Calculated properties

Compound; Symmetry; Case; Theory; Remark; Result
the gas-phase dissociative ionization e⁻ + Mg(SiH3)Cl → MgCl + SiH3⁺ + 2 e⁻; -; -; ωB97M-V//ωB97X-D3(BJ); not checked against measurements; thermochemical threshold Eth(0 K) 10.59 eV
HF on a-SiO2 with 4.1 F per nm²; -; 0.69 intact molecules per nm²; r2SCAN+rVV10; "one small patch, and a learned potential made the glass; the surface is metastable, as it has a lower form"; "E_def,surf 0.05 eV; adsorbate preparation energy 0.01 eV; adsorbate-slab interaction energy, excluding deformation energies -0.47 eV; Ec^nl contribution to E_ads -0.11 eV; adsorption ΔZPE 0.07 eV; highest adsorbate harmonic frequency 3662 cm^-1"
otherwise H-covered 4H-SiC(0001) with bilayer steps; -; reaction H(g) + CH3* → CH2* + H2(g) (abstraction by a radical) at a surface C atom at a step's edge, a neighbouring C bears H, 2.62 nm² cell; transition-state theory on ωB97M-V//r2SCAN+rVV10; r2SCAN+rVV10 missed its lab check on barriers; "log10 of the reaction rate per free site in s⁻¹ from the gas at 1 Torr and 1100 °C 3.9; log10 of the reaction rate per free site in s⁻¹ from the gas at 1 Torr and 1350 °C 4.2; log10 of the reaction rate per free site in s⁻¹ from the gas at 1 Torr and 1600 °C 4.4"
the gas-phase insertion Al(CH3)3 + SiF2 → Al(SiF2CH3)(CH3)2; -; -; ωB97M-V//ωB97X-D3(BJ); -; "ΔH_rxn at 298 K -116.0 kJ mol⁻¹; Gibbs free energy change for the reaction at 100 °C and 1 bar -62.3 kJ mol⁻¹; Gibbs free energy change for the reaction at 200 °C and 1 bar -47.4 kJ mol⁻¹; Gibbs free energy change for the reaction at 300 °C and 1 bar -32.6 kJ mol⁻¹; Gibbs free energy change for the reaction at 400 °C and 1 bar -18.0 kJ mol⁻¹"
Σ5 (110)/(7-10)[001] asymmetric tilt grain boundary in fcc Ir; -; -; PBEsol with spin–orbit coupling + Landauer transport; "the same calculation in r2SCAN missed its lab check; may not be converged"; "resistance-area product 0.710 fΩ m²; mean electron reflection probability for incidence from the (110) grain 57.6 %; mean electron reflection probability for incidence from the (7-10) grain 57.8 %; Landauer conductance divided by cross-sectional area 0.8138 ×10¹⁵ S/m²"
the reaction CH2C(C)C* → CHC(C)C* + H* on Ru(10-15); -; -; RPBE//rev-vdW-DF2; -; Ea from the adsorbed reactant 1.22 eV
gas-phase dissociative electron attachment e⁻ + dmp → (CH3)2NCH2CH2 + CH2⁻; -; parent molecule: 3-dimethylaminopropyl radical; r2SCAN-D4//ωB97X-D3(BJ); not checked against measurements; thermochemical threshold Eth(0 K) 3.42 eV
a-InGaZnO4 model prepared by cooling at 3 K/ps; -; "Ga atom (bonded to 5 O; 2.85 Å from the defect) at an O vacancy holding two H (charge +2; as one H on metal and a hydroxyl; the missing O was bonded to 1 In, 1 Ga and 2 Zn; nearest metals Ga at 1.9 Å, Zn at 2.1 Å, Zn at 2.5 Å, In at 2.6 Å and Ga at 3.5 Å)"; LAK on r2SCAN geometries; "such values missed their lab check; a learned potential made the glass; includes a lasting rearrangement of the glass"; quadrupole interaction constant C_Q of the ⁷¹Ga nucleus 20.7 MHz
substitutional Pb on the W site in freestanding 2H-WS2 monolayer; -; -; HSE06; "the same atoms are lower as another defect; such values missed their lab check"; "(+/0) donor level above the valence band 0.35 eV; (+/0) donor level below the conduction band 2.02 eV; vacuum-referenced (+1/0) charge transition level -5.77 eV; (0/-) acceptor level above the valence band 1.25 eV; (0/-) acceptor level below the conduction band 1.11 eV; vacuum-referenced (0/-1) charge transition level -4.86 eV"
pristine molybdenum (110) substrate; -; C atom (bonded to 3 H and C) of intact adsorbed acetylacetone (enol), coverage = 0.89/nm2; r2SCAN ΔSCF on r2SCAN+rVV10 geometries; its lab check passed, but had no case like this; C 1s core-level binding energy (CLBE, Fermi-level reference, aligned to one measured peak) 285.03 eV
adsorbate-free Ru(0001) paired with hydroxylated monoclinic-phase ZrO2(-111) bearing 4.5 bridging OH per square nanometre; -; initial uptake of (ethylcyclopentadienyl)(pyrrolyl)ruthenium with no inhibitor, at 10 Pa precursor; transition-state theory on rev-vdW-DF2//r2SCAN+rVV10 (no better than guessing on published processes); "this method missed its lab check on sticking probabilities; first steps on ideal surfaces, not a film's selectivity; this approach missed its lab check on selectivity; uptake on Ru(0001) may be too high; uptake on ZrO2 is rough"; "log10 of the ratio of the uptake rate on Ru(0001) to that on ZrO2 at 250 °C 6.4; log10 of the ratio of the uptake rate on Ru(0001) to that on ZrO2 at 350 °C 6.1"
HCl adsorption complex on hydroxylated m-ZrO2(-111) (2.3 terminal OH/nm², 2.3 bridging OH/nm², 2.3 H2O/nm²); -; 0.75 intact molecules per nm²; r2SCAN+rVV10; "not checked against measurements; at best metastable, as a reacted form is lower in r2SCAN+rVV10"; binding energy to the surface (negative if bound) -0.46 eV
HfF4(100); -; reaction HfCl3* + F* → Hf vacancy + HfFCl3(g) at a top Hf atom (originally bonded to 6 F), 1.52 nm² cell; RPBE//r2SCAN+rVV10; "not checked against measurements; a state may be metastable"; energy change on desorption of the etch product -0.30 eV
surface reaction MoO2Br2(ads) + SiI3(ads) → MoO2Br(ads) + SiBrI3(ads) on Si-terminated Mo3Si(110); -; -; harmonic transition-state theory on r2SCAN+rVV10//rev-vdW-DF2; "the same calculation in rev-vdW-DF2 missed its lab check on barriers; a much lower path may exist; only an estimate, as no saddle converged"; "base-10 logarithm of the per-site forward rate constant in s⁻¹ at 200 °C and unit coverages -0.7; base-10 logarithm of the per-site forward rate constant in s⁻¹ at 300 °C and unit coverages 1.6; base-10 logarithm of the per-site forward rate constant in s⁻¹ at 400 °C and unit coverages 3.2; 300 °C reverse rate constant per site at unit coverages, log10(k/s⁻¹) 5.2"
Ti-substituted Hf0.5Zr0.5O2 (monoclinic, P21/c) with a Ti cation fraction of 6.25%; -; epitaxially strained to the (111) plane of the polar phase at -1% biaxial strain, in its own lowest-energy orientation, single Hf15Zr15Ti2O64 SQS; r2SCAN+rVV10; "not checked against measurements; the monoclinic phase is strongly distorted"; energy difference from the polar Pca2_1 film, E − E_film(Pca2_1) 15.9 meV per formula unit
LuGa3; Pm-3m; r2SCAN structure; r2SCAN; -; "areal ballistic conductance for transport normal to the (001) plane 0.822 ×10¹⁵ S/m²; areal ballistic conductance for transport normal to the (110) plane 0.822 ×10¹⁵ S/m²; areal ballistic conductance for transport normal to the (111) plane 0.807 ×10¹⁵ S/m²"
pristine tungsten (110) substrate; -; "C atom (bonded to H and 2 C, and to W of the surface; one of 3 alike) of intact adsorbed aniline, coverage = 0.88/nm2"; RPBE ΔSCF on r2SCAN+rVV10 geometries; not checked against measurements; ΔEB(C 1s) with Φ of the adsorbate-free surface added, referenced to the C site in gaseous PhNH2 bonded to H and 2 C at heavy-atom distances of 1.39 and 1.40 Å -0.88 eV
amorphous 10:1:1 indium-gallium-zinc oxide; -; "O atom (bonded to 4 In; 2.75 Å from the defect) at an O vacancy holding two H (charge +2; as one H on metal and a hydroxyl; the missing O was bonded to 4 In; nearest metals In at 2.1 Å, In at 2.2 Å, In at 2.3 Å, In at 2.3 Å and In at 3.4 Å)"; HSE06 on r2SCAN geometries; "such values missed their lab check; a learned potential made the glass"; nuclear quadrupole coupling constant C_Q of ¹⁷O -1.51 MHz
extra Cl atom at the dangling bond of a Si atom bound to three C atoms near the interface of SiO2 on the (0001) and (000-1) faces of 4H-SiC; -; 0.8 Å from the SiO2/4H-SiC(0001) Si-face interface (interface 1), on the 4H-SiC side; HSE06; "one site in one model; the site was built around H, so may be tight; a lower structure may be missing; not checked against measurements"; "binding energy of Cl relative to a free Cl atom (positive if bound), charge state 0 before and after binding 2.85 eV; chlorine binding energy referenced to the isolated atom (εF = E_VBM of 4H-SiC, positive if favorable) 1.13 eV; Eb vs. free Cl atom (EF = Ev + Eg/2 in 4H-SiC, > 0 if bound) 2.70 eV; binding energy with respect to free atomic chlorine for a Fermi level at the 4H-SiC conduction-band edge (positive means favourable) 2.77 eV"
elemental silicon; -; substitutional Sn dopant adjacent to a substitutional Zn dopant, charge 0, atom: Si with 1 Zn at 2.31 Å and 3 Si at 2.34 to 2.36 Å, 2.3 Å from the defect; r2SCAN ΔSCF; "such values missed their lab check; one k-point can split like atoms by about 0.3 eV; the frozen core may make Si's shifts 10 to 20% too large"; "Si 2p core-level binding energy shift from the defect-free crystal -0.67 eV; initial-state term of ΔEB(Si 2p) (defective minus perfect crystal) -0.61 eV; final-state contribution to the Si 2p core-level shift relative to the perfect crystal -0.06 eV"
alpha-Al2O3; R-3c; Ru on Al's site, net spin 0 μB at charge -1 and 1 μB at charge -2; HSE06 + one-dimensional multiphonon theory; "one charge is never the lowest (negative U); such values missed their lab check badly, and real capture can be far faster"; "direct multiphonon electron capture cross-section at 300 K, charge state -1 5.2e-23 cm²; direct multiphonon electron capture cross-section at 150 K, charge state -1 1.2e-24 cm²; direct multiphonon electron capture cross-section at 450 K, charge state -1 7.3e-22 cm²; direct multiphonon rate coefficient for electron capture at T = 300 K into the defect with initial charge q = -1 9.8e-16 cm³/s; Eσ for electron capture near 300 K, initial charge state q = -1 0.17 eV"
wurtzite-type AlN with indium substituted on 33.3% of the cation sites; -; film orientation (0001), biaxial strain +1%, one Al32In16N48 SQS, switching path: uniform, via layered hexagonal; HSE06 on r2SCAN+rVV10 geometries; not checked against measurements; ferroelectric switching barrier 454.2 meV per formula unit
amorphous In-Ga-Zn oxide (In:Ga:Zn = 3:1:1); -; "Ga atom (bonded to 5 O; 3.71 Å from the defect) at an O vacancy (charge +2; the missing O was bonded to 3 In; nearest metals In at 2.2 Å, In at 2.2 Å, In at 2.7 Å, In at 3.4 Å and In at 3.6 Å)"; HSE06 on r2SCAN geometries; "such values missed their lab check; a learned potential made the glass; includes a lasting rearrangement of the glass"; quadrupole interaction constant C_Q of the ⁷¹Ga nucleus -18.1 MHz
aqueous half-reaction [Pt(OH)4(H2O)2] + 2 e⁻ ⇌ [Pt(OH)4]²⁻ + 2 H2O; -; -; LC-ωPBE-D3(BJ)/SMD//B3LYP-D4 with no outer waters and a literature proton hydration energy; "the same calculation in ωB97M-V/SMD missed its lab check; the method's mean absolute error on like measurements is 0.44 V"; standard reduction potential on the SHE scale 0.33 V